DFT results

Ge4SSeTe2 (space group R3m), -0.5% biaxial strain in the (0001) plane
functional: rev-vdW-DF2
calculated electronic band gap: 0.43 eV

HfNb2Mo3 (space group P4/mmm)
functional: HISS
calculated electronic band gap: 0.00 eV

Ag3CuCl4 (space group I-42m), +3.6% (100) biaxial strain, out-of-plane dimension fixed
functional: DFT-r2SCAN
calculated electronic band gap: 0.66 eV

RbBe4As3 (space group P4/mmm)
functional: DFT-PBEsol
calculated electronic band gap: 0.36 eV

2H-WSe2 (space group P63/mmc), +1.5% shear strain between [11-20] and [0001]
functional: GW (G0W0@PBE)
calculated electronic band gap: 1.52 eV
measured: unstrained WSe2 (2H, P63/mmc): band gap 1.2 eV (bulk, indirect)

ZnCd4S2Se3 (space group R3m)
functional: DFT-HSE06
calculated electronic band gap: 1.57 eV

In2AlGaS4 (space group C2)
functional: TASK
calculated electronic band gap: 1.07 eV

CdIn2SiAsP3 (space group Cm)
functional: DD-RSH-CAM
calculated electronic band gap: 1.72 eV

NaLiSrBr4 (space group Cm)
functional: DD-PBE0
calculated electronic band gap: 7.03 eV

ZnNbCu4 (space group F-43m), on the lattice of MgNbCu4
functional: DFT-HSE06
calculated electronic band gap: 0.00 eV

MgAl2Te4 (space group P-42m)
functional: DD-r2SCANH
calculated electronic band gap: 2.78 eV

Cd4Zn2Se2Te3S (space group P1), ε_biax = +1% in the (100) plane
functional: DFT-HSE06
calculated electronic band gap: 1.61 eV